formula & symmetry & functional & volume [Å³/atom] \\
\hline
Co1 Mo1 S6 Ti1 & Pm & r2SCAN+rVV10 & 17.1 \\
In3 Ni1 O6 & Pa-3 & r2SCAN+U & 12.2 \\
Ge3 In7 & P2/m & DFT-r2SCAN & 25.8 \\
Bi1 O4 Os1 & C2/c & DFT-r2SCAN & 12.7 \\